α-Ga (111)/hexagonal Nb4AlC3 (0001)
functional: r²SCAN+rVV10
work of separation: 3.40 J/m²
shortest distance across: 2.69 Å
contact potential: -0.137 eV